DFT results

CuMgCdInTe4 (space group I-4) | HSE06 with spin-orbit coupling | difference between the direct and fundamental band gaps (HSE06+SOC): 0.00 eV | HSE06 band gap reduction due to spin-orbit coupling: 0.25 eV
Ag3Sn2Si3P6 (space group I-43m) | r2SCAN+rVV10 | incompressibility: 80 GPa
ScHfN2 (space group P4/mmm) | phonons alone in PBEsol, at 300 K, with spin-orbit coupling | electron-phonon resistivity at room temperature (SOC included): 9.33 μΩ·cm | electron mean free path λ at room temperature (with SOC): 11.7 nm
BeGaAsTe (space group Pna21) | r²SCAN | electronic contribution to the dielectric constant: 9.05